Compound, Space group, Case, expt., Method, Remark, Result
zinc-blende beryllium telluride, -, -, "band gap 2.8 eV (zinc blende, 300 K, indirect, optical reflection)", B3LYP, -, theoretical band gap E_g 3.33 eV
CoGe4Ni, "R-3m, #166", at 2.5 GPa, -, r²SCAN, -, relative volume variation -1.815 %
Al5As3P2, "I-4m2, #119", -, -, r²SCAN, -, bulk modulus B_0 82 GPa
HfNb2MoO6, R3, on the lattice of HfV2MoO6, -, r²SCAN, "doubtful: the cells may be in different spin or electronic states, so their differences needn't come from the stated change", frequency of the lowest Γ-point optical mode (negative values denote imaginary frequencies) -192.9 1/cm